Compound & System & Method & Remark & Result \\
\hline
Sc-substituted wurtzite GaN (50% cation-site substitution) & (0001) film, 0% epitaxial strain, one Ga$_{24}$Sc$_{24}$N$_{48}$ SQS supercell, single-domain state & PBEsol & not checked against measurements & stiffness matrix element C11 255 GPa; stiffness matrix element C12 146 GPa; stiffness matrix element C13 126 GPa; stiffness matrix element C33 140 GPa; stiffness matrix element C44 78 GPa \\
La-substituted wurtzite Al$_{0.67}$Sc$_{0.33}$N (8.33% cation-site substitution) & (0001) film, 0% epitaxial strain, one Al$_{28}$Sc$_{16}$La$_4$N$_{48}$ SQS supercell, single-domain state & r2SCAN & not checked against measurements & stiffness matrix element C11 254 GPa; stiffness matrix element C12 135 GPa; stiffness matrix element C13 119 GPa; stiffness matrix element C33 213 GPa; stiffness matrix element C44 81 GPa \\
wurtzite AlN with Sc on 41.7% of the cation sites & (0001) film at 0% biaxial strain, one quasi-random Al28Sc20N48 cell, single domain & LDA & not checked against measurements & stiffness matrix element C11 299 GPa; stiffness matrix element C12 166 GPa; stiffness matrix element C13 147 GPa; stiffness matrix element C33 136 GPa; stiffness matrix element C44 108 GPa \\
Mg and Zr co-doped wurtzite AlN (8.33% and 8.33% of cation sites, respectively) & (0001) film, +1% epitaxial strain, one Al$_{40}$Mg$_4$Zr$_4$N$_{48}$ SQS supercell, single-domain state & LDA & not checked against measurements & stiffness matrix element C11 332 GPa; stiffness matrix element C12 135 GPa; stiffness matrix element C13 120 GPa; stiffness matrix element C33 259 GPa; stiffness matrix element C44 108 GPa \\
w-GaN with 18.8% Ge and 6.25% compensating vacancies on the cation sublattice & cell and ions relaxed to zero stress, one Ga$_{36}$Ge$_9$N$_{48}$ SQS cell, single ferroelectric domain & PBEsol & not checked against measurements & stiffness matrix element C11 305 GPa; stiffness matrix element C12 110 GPa; stiffness matrix element C13 80 GPa; stiffness matrix element C33 335 GPa; stiffness matrix element C44 83 GPa \\
Zn and Si co-doped wurtzite GaN (8.33% and 8.33% of cation sites, respectively) & cell and ions relaxed to zero stress, one Ga$_{40}$Zn$_4$Si$_4$N$_{48}$ SQS cell, single ferroelectric domain & HSE06 & not checked against measurements & stiffness matrix element C11 362 GPa; stiffness matrix element C12 132 GPa; stiffness matrix element C13 98 GPa; stiffness matrix element C33 390 GPa; stiffness matrix element C44 98 GPa \\
polar orthorhombic (Pca21) ZrO2 with N on 3.12% of the anion sites and H on 3.12% of the anion sites & no applied stress, Zr$_{32}$O$_{60}$N$_2$H$_2$ model cell, single-domain crystal, axis convention: 1 the longest axis, 3 parallel to P on the fluorite-referenced branch & PBEsol & not checked against measurements & stiffness matrix element C11 367 GPa; stiffness matrix element C22 371 GPa; stiffness matrix element C33 373 GPa; stiffness matrix element C23 130 GPa; stiffness matrix element C13 115 GPa; stiffness matrix element C12 145 GPa \\
B-substituted wurtzite GaN (4.17% cation-site substitution) & (0001) film, +3% epitaxial strain, one Ga$_{46}$B$_2$N$_{48}$ SQS supercell, single-domain state & r2SCAN & not checked against measurements & stiffness matrix element C11 312 GPa; stiffness matrix element C12 88 GPa; stiffness matrix element C13 85 GPa; stiffness matrix element C33 351 GPa; stiffness matrix element C44 103 GPa \\
polar orthorhombic (Pca21) ZrO2 with La on 6.25% of the cation sites and compensating vacancies on 1.56% of the O sites & (111) film at +1% biaxial strain, one quasi-random Zr30La2O63 cell, single domain, axis 1 the long one and 3 along the polarization as counted from fluorite & r2SCAN+rVV10 & not checked against measurements & stiffness matrix element C11 310 GPa; stiffness matrix element C22 345 GPa; stiffness matrix element C33 348 GPa; stiffness matrix element C23 115 GPa; stiffness matrix element C13 93 GPa; stiffness matrix element C12 116 GPa \\
wurtzite GaN with La on 8.33% of the cation sites & (0001) film at 0% biaxial strain, one quasi-random Ga44La4N48 cell, single domain & r2SCAN & not checked against measurements & stiffness matrix element C11 302 GPa; stiffness matrix element C12 127 GPa; stiffness matrix element C13 101 GPa; stiffness matrix element C33 333 GPa; stiffness matrix element C44 80 GPa \\
vacancy-compensated Ho-doped Pca2₁ Hf$_{0.5}$Zr$_{0.5}$O$_2$, Ho on 6.25% of cation sites and vacancies on 1.56% of O sites & σ = 0, Hf$_{15}$Zr$_{15}$Ho$_2$O$_{63}$ SQS (one configuration), monodomain, direction 1 = longest axis, direction 3 = +P defined from the fluorite structure & r2SCAN+rVV10 & not checked against measurements & stiffness matrix element C11 375 GPa; stiffness matrix element C22 385 GPa; stiffness matrix element C33 379 GPa; stiffness matrix element C23 127 GPa; stiffness matrix element C13 117 GPa; stiffness matrix element C12 150 GPa \\
wurtzite Ga0.75Sc0.25N with Y on 4.17% of the cation sites & stress-free, one quasi-random Ga34Sc12Y2N48 cell, single domain & HSE06 & not checked against measurements & stiffness matrix element C11 292 GPa; stiffness matrix element C12 138 GPa; stiffness matrix element C13 118 GPa; stiffness matrix element C33 249 GPa; stiffness matrix element C44 81 GPa \\